Simulation summary

| Formula | Symmetry | Case | Method | Remark | Transverse orbital magnetoresistance Δρ/ρ (averaged over three axes, with field times mean free path at 100 T nm) [%] | Transverse orbital magnetoresistance Δρ/ρ (averaged over three axes, with field times mean free path at 1000 T nm) [%] | Longitudinal orbital magnetoresistance Δρ/ρ (averaged over three axes, with field times mean free path at 100 T nm) [%] | Longitudinal orbital magnetoresistance Δρ/ρ (averaged over three axes, with field times mean free path at 1000 T nm) [%] |
|---|---|---|---|---|---|---|---|---|
| trigonal Li5In4 | P-3m1 | r2SCAN-relaxed structure | HSE06 + Boltzmann transport with a constant mean free path | not checked against measurements | 1.7 | 34 | 0.85 | 27 |
| LaIr5 | P6/mmm | r2SCAN structure | PBEsol + Boltzmann transport with a constant mean free path | not checked against measurements | 3.3 | 72 | 1.6 | 24 |
| cubic PdH (palladium monohydride) | Fm-3m | r2SCAN-relaxed structure | r2SCAN with spin–orbit coupling + Boltzmann transport with a constant mean free path | not checked against measurements; the lattice has imaginary phonons at 295 K in one or more functionals | 0.036 | 2.9 | 0.091 | 8.1 |
| Ca2Hg | Pnma | r2SCAN structure, axes b < a < c | r2SCAN with spin–orbit coupling + Boltzmann transport with a constant mean free path | not checked against measurements | 2.9 | 71 | 0.97 | 15 |
| BaCu2P4 | Fddd | r2SCAN structure, axes a < b < c | PBEsol + Boltzmann transport with a constant mean free path | not checked against measurements | 2.0 | 78 | 0.62 | 13 |
| CrB-type ZrAl | Cmcm | geometry optimized at the r²SCAN level, axis convention a < c < b | PBEsol + Boltzmann transport with a constant mean free path | not checked against measurements | 0.86 | 27 | 0.47 | 10 |
| cubic Lu3Ni6Si2 | Im-3m | r2SCAN-relaxed structure | HSE06 + Boltzmann transport with a constant mean free path | not checked against measurements | 9.5 | 210 | 1.8 | 14 |
| cubic LiNi2Si | Fm-3m | r2SCAN-relaxed structure | LAK + Boltzmann transport with a constant mean free path | not checked against measurements | 0.74 | 19 | 0.13 | 3.6 |
| monoclinic Cu5Sn2S7 | C2 | r2SCAN-relaxed structure, b < c < a | r2SCAN + Boltzmann transport with a constant mean free path | not checked against measurements | 1.6 | 39 | 0.96 | 23 |
| LiBi | P4/mmm | r2SCAN structure | PBEsol + Boltzmann transport with a constant mean free path | not checked against measurements | 1.0 | 27 | 0.22 | 5.6 |
| tetragonal Ta2Co | I4/mcm | r2SCAN-relaxed structure | LAK + Boltzmann transport with a constant mean free path | not checked against measurements | 2.2 | 50 | 1.1 | 23 |
| cubic Mg4Rh7P6 | Im-3m | r2SCAN-relaxed structure | PBEsol + Boltzmann transport with a constant mean free path | not checked against measurements | 1.6 | 31 | 0.69 | 14 |
| delafossite platinum cobalt oxide | - | r2SCAN-relaxed structure | r2SCAN + Boltzmann transport with a constant mean free path | not checked against measurements | 0.27 | 15 | 0.028 | 0.53 |
| hexagonal TiPdGe | P-62m | r2SCAN-relaxed structure | PBEsol + Boltzmann transport with a constant mean free path | not checked against measurements | 2.0 | 74 | 0.70 | 14 |
| orthorhombic Sr3Sn5 | Cmcm | r²SCAN geometry, b < a < c setting | r2SCAN with spin–orbit coupling + Boltzmann transport with a constant mean free path | not checked against measurements | 3.7 | 93 | 1.7 | 32 |
| tetragonal In4PbBi3 | I4/mcm | r2SCAN-relaxed structure | r2SCAN + Boltzmann transport with a constant mean free path | not checked against measurements; without dispersion, so weakly bound layers or chains may lie too far apart | 8.8 | 140 | 4.4 | 50 |